Computed values

gas-phase reaction PH2Br → PH2 + Br by a collision-limit estimate on r²SCAN-D4//PBE0-D3(BJ) (remark: not checked against measurements) => log10 of an upper bound on the high-pressure rate constant in s⁻¹ (200 °C) -13.0, log10 of an upper bound on the high-pressure rate constant in s⁻¹ (300 °C) -7.9, log10 of an upper bound on the high-pressure rate constant in s⁻¹ (400 °C) -4.3
gas-phase reaction Cr(CO)5(CNMe) → Cr(CO)5 + CNMe, CNMe: methyl isocyanide by a collision-limit estimate on PBE0-D3(BJ) (remark: not checked against measurements) => log10 of an upper bound on the high-pressure rate constant in s⁻¹ (200 °C) -3.4, log10 of an upper bound on the high-pressure rate constant in s⁻¹ (300 °C) 0.4, log10 of an upper bound on the high-pressure rate constant in s⁻¹ (400 °C) 3.1
gas-phase reaction GaMe2(iPr) → GaMe2 + iPr by a collision-limit estimate on ωB97M(2)//PBE0-D3(BJ) (remark: not checked against measurements) => log10 of an upper bound on the high-pressure rate constant in s⁻¹ (200 °C) -12.2, log10 of an upper bound on the high-pressure rate constant in s⁻¹ (300 °C) -6.8, log10 of an upper bound on the high-pressure rate constant in s⁻¹ (400 °C) -3.0
gas-phase reaction Ga(dmap)3 → Ga(dmap)2 + dmap, dmap: 1-dimethylamino-2-propoxo by a collision-limit estimate on r²SCAN-D4//PBE0-D3(BJ) (remark: not checked against measurements) => log10 of an upper bound on the high-pressure rate constant in s⁻¹ (200 °C) -16.9, log10 of an upper bound on the high-pressure rate constant in s⁻¹ (300 °C) -10.1, log10 of an upper bound on the high-pressure rate constant in s⁻¹ (400 °C) -5.4
gas-phase reaction YCp2(NiPr2) → YCp2 + NiPr2 by a collision-limit estimate on CCSD(T)//PBE0-D3(BJ) (remark: not checked against measurements; the program warned about an electronic state) => log10 of an upper bound on the high-pressure rate constant in s⁻¹ (200 °C) -19.2, log10 of an upper bound on the high-pressure rate constant in s⁻¹ (300 °C) -12.2, log10 of an upper bound on the high-pressure rate constant in s⁻¹ (400 °C) -7.3
the gas-phase reaction [V(NH2)4]2 → 2 V(NH2)4 by a collision-limit estimate on ωB97M(2)//PBE0-D3(BJ) (remark: not checked against measurements; a ground state's spin is unsure) => log10 of an upper bound on the high-pressure rate constant in s⁻¹ (200 °C) 9.9, log10 of an upper bound on the high-pressure rate constant in s⁻¹ (300 °C) 11.7, log10 of an upper bound on the high-pressure rate constant in s⁻¹ (400 °C) 13.0
gas-phase reaction TeMeF → TeMe + F by a collision-limit estimate on ωB97M(2)//PBE0-D3(BJ) (remark: not checked against measurements; spin-orbit coupling is treated only roughly) => log10 of an upper bound on the high-pressure rate constant in s⁻¹ (200 °C) -22.2, log10 of an upper bound on the high-pressure rate constant in s⁻¹ (300 °C) -15.5, log10 of an upper bound on the high-pressure rate constant in s⁻¹ (400 °C) -10.8
gas-phase reaction YCp2(NEt2) → YCp2 + NEt2 by a collision-limit estimate on CCSD(T)//PBE0-D3(BJ) (remark: not checked against measurements; the program warned about an electronic state) => log10 of an upper bound on the high-pressure rate constant in s⁻¹ (200 °C) -19.3, log10 of an upper bound on the high-pressure rate constant in s⁻¹ (300 °C) -12.4, log10 of an upper bound on the high-pressure rate constant in s⁻¹ (400 °C) -7.6